First-principles data

We ran PBE0-D3(BJ) on r²SCAN+rVV10 geometries on the reaction Al-O + HCl → Al-Cl + H-O of one molecule with one Al-O bond in amorphous-phase HfAl2O5 (attack on Al bonded to 4 O, cleaving one typical 1.68 Å bond to O that bridges 2 Al at 139°) (remark: a learned potential made the glass; the molecule falls apart with no barrier; the attacked bond doesn't fully break) and found that its calculated cell bandgap at the Γ point after the reaction is 6.22 eV.
We ran HSE06 hybrid DFT on Te on O's site in bixbyite In2O3 (space group Ia-3) (net spin 1 μB at charge +5 and 0 μB at charge +4) (remark: one charge is never the lowest (negative U); it has rearranged away from the named sites; an unsure charge correction; the host also self-traps holes; such barriers missed their lab check, and real ones can be far lower) and found that its ΔE_b for hole capture, q = +4 (classical, from potential energy curves along the configuration coordinate) is 0.04 eV and its nonradiative hole capture barrier in the Marcus approximation, charge state +4 before capture is 0.04 eV.
When the reaction Hf(CH3)2(Cp)* → Hf(CH3)(Cp)* + CH3* on Hf/N-terminated HfN(100) is calculated with r²SCAN+rVV10//rev-vdW-DF2 (remark: this method puts whole depositions too far uphill), the energy of reaction with all species adsorbed separately is 0.11 eV.
We ran r²SCAN on HSE06 geometries on Sn_Hf-N_O in m-hafnium(IV) oxide (charge 0, spin 1/2, on the O site with 3 Hf at a mean 2.08 Å, about C1 symmetry, nucleus: Sn with 5 O at 2.03 to 2.15 Å and 1 N at 2.06 Å, part of the defect, 2.06 Å from the atom with the most spin) (remark: this charge is never the stable one; the isotropic part lacks core polarization) and found that its ¹¹⁹Sn isotropic hyperfine parameter is 516 MHz and its anisotropic ¹¹⁹Sn hyperfine coupling constant b (A∥ = a + 2b) is 10.9 MHz.
We ran rev-vdW-DF2 on the surface reaction Ir(acac)(CO)2* → Ir(CH3C(O)CC(CH3)O)(CO)2* + H* on the Ir(211) surface carrying 2.2 preadsorbed B per square nanometre (1.82 nm² cell, acac: acetylacetonate) (remark: this method missed its lab check on clean surfaces' barriers) and found that its activation energy from the adsorbed reactant is 0.98 eV and its transition-state energy referenced to the vapour-phase reactant is -2.54 eV.
When solid Ru(hfa)3 (P21/c molecular solid, 4 f.u. in each primitive cell, hypothetical packing borrowed from the analogous chromium compound) is calculated with rev-vdW-DF2, the dens. is 2.222 g/cm^3 and the unit cell dimension along the unique axis is 12.946 Å.
When a bilayer of PtSSe (S-Pt-Se from the bottom) in AbC BaC stacking (sites lettered from the bottom, anions in capitals) is calculated with rev-vdW-DF2 (remark: not checked against measurements), the E_VBM − E_vac (top side) is -5.104 eV and the E_CBM w.r.t. the vacuum above the top surface is -4.395 eV.
We ran HSE06 hybrid DFT on Va_O-Mg_Si in α-quartz silicon(IV) oxide (overall spin moment 0 μB when the defect charge is +2, 1 μB when it is +1, metastable arrangement when it is +1) (remark: it has rearranged away from the named sites; an unsure charge correction) and found that its transition level ε(2+/+) measured from the VBM is 1.82 eV and its transition level ε(2+/+) measured down from the CBM is 6.00 eV.
We ran r2SCAN meta-GGA on Si_Y-N_O in cubic yttrium sesquioxide (space group No. 206) (charge 0, C1 symmetry, local vibrational mode: the highest of 4, mainly a stretch of Si-N) (remark: its lab check passed, but had no case like this) and found that its harmonic ¹⁴N → ¹⁵N isotope shift for the defect N atom is -16.3 cm⁻¹ and its ²⁸Si→³⁰Si isotope shift of the harmonic frequency for the defect's Si atom is -7.9 cm⁻¹.
When the reaction FeCl2(PMe3)* → FeCl2(PMe3)(g) at the added Fe atom (originally bonded to 4 Fe) on Fe(110) slab with an adatom (1.44 nm² surface cell) is calculated with RPBE//r²SCAN+rVV10 (remark: not checked against measurements; a ligand lies nearer to the terrace than to the adatom; a state may be metastable), the E_des(etch product) is 2.00 eV.
We ran HSE06 on r²SCAN+rVV10 geometries on O-deficient orthorhombic Pca2_1 ZrO2 with uncompensated vacancies on 1.56% of the O sites ((111) film, 0% biaxial, Zr32O63 cell, coherent reversal (tetragonal pathway)) (remark: not checked against measurements) and found that its ferroelectric switching barrier is 39.3 meV per formula unit.
We ran r2SCAN meta-GGA on O_P-Mg_Ga in GaP (gallium monophosphide) (charge state -2) (remark: such values missed their lab check, which had only other elements; one k-point can split like atoms by about 0.3 eV) and found that its initial-state E_B(defective) − E_B(pristine) for Ga 2p, averaged over 2 atoms 2.5 Å from the defect center is -0.40 eV, its initial-state Ga 2p BE shift vs. pristine bulk (one atom, 2.7 Å from defect center) is -1.34 eV, its initial-state P 2p BE shift vs. pristine bulk (one atom, 2.9 Å from defect center) is -1.11 eV, its initial-state E_B(defective) − E_B(pristine) for P 2p, averaged over 2 atoms 3.3 Å from the defect center is -1.12 eV, its initial-state E_B(defective) − E_B(pristine) for P 2p, averaged over 2 atoms 3.6 Å from the defect center is -0.57 eV and its initial-state E_B(defective) − E_B(pristine) for P 2p, averaged over 2 atoms 3.8 Å from the defect center is -0.39 eV.